compound & space group & theory & remark & relative energy E$_{rel}$ (reference: Amm2 structure) [meV/atom] \\
\hline
cubic BaTiO3 & Pm-3m & WC & doubtful: it includes the strain energy of another functional's geometry & 3.54 \\